{"compound": "amorphous HfO2 with 6.7 F per nm²", "system": "surface Hf atom (bonded to 6 O, and to Cl of the adsorbate; 3.9 Å below the adsorbate-free surface's top heavy atom) beside intact adsorbed ZrCl4, coverage 0.84 per nm²", "method": "r²SCAN ΔSCF on r²SCAN+rVV10 geometries", "remark": "its lab check passed, but had no case like this; one small patch, and a learned potential made the glass; the surface is metastable, as it has a lower form; its calibration, in a metal, may not carry over; a bond of the surface opens; less sure for a transition metal in a compound", "core-level Hf 4f7/2 binding energy (from the vacuum level of the adsorbate-free surface, calibrated to one measured line) [eV]": 22.44}